{"formula": "reduced-density amorphous InGaZnO₄ (ρ = 4.75 g cm⁻³)", "case": "O atom (bonded to 2 In and 1 Ga; 3.06 Å from the defect) at an O vacancy holding one H (charge -1; as H on metal; the missing O was bonded to 1 In, 2 Ga and 1 Zn; nearest metals Ga at 1.9 Å, Ga at 2.2 Å, In at 2.3 Å, Ga at 2.9 Å and Zn at 3.0 Å)", "xc": "DFT-r2SCAN", "remark": "such values missed their lab check; a learned potential made the glass; metals trap two of the electrons, and in HSE06 such forms are almost never as stable as charge +1", "¹⁷O NMR quadrupolar coupling parameter C_Q [MHz]": 6.23, "electric field gradient asymmetry parameter": 0.27}